Calculated properties

Calculations on ZnMe2 adsorbed on bare Mo(110) (0.89 intact molecules per nm²) with r2SCAN+rVV10 (remark: at best metastable, as a reacted form is lower in r2SCAN+rVV10) yield a Bader net charge on the adsorbed molecule or its fragments of -0.36 e and a work function shift upon adsorption of -0.41 eV.
Calculations on CHCC(CH)CHC adsorbed on the Ru (10-15) facet with rev-vdW-DF2 yield a net adsorbate charge (Bader partitioning of the electron density) of -1.53 e, a change in work function due to adsorption of one adsorbate per 1.35 nm² of -0.26 eV and a highest harmonic vibrational frequency of the adsorbate of 3012 cm⁻¹.